Within ωB97M-V//r2SCAN+rVV10, the reaction Mo(cht)(CO)3 → Mo(cht)(CO)2* + CO (Mo(cht)(CO)3 = tricarbonyl(cycloheptatriene)molybdenum) at a full inhibitor layer of acetic acid (bound by AcOH + OH* → C2H3O2* + H2O; 3.4 per nm²), less one molecule per cell, on amorphous SiO2 with 4.1×10¹⁴ OH/cm² (1.45 nm² cell) (remark: not checked against measurements; from a constrained structure, not a true saddle; one patch of a glass that a learned potential made; the slab has a lower form) is found to have a transition-state energy (relative to the separated reactants) of 1.33 eV, an activation barrier (from the adsorbed state) of 2.16 eV and a shift of the transition-state energy by the inhibitor (inhibited less uninhibited surface, each at its best site) of 0.98 eV.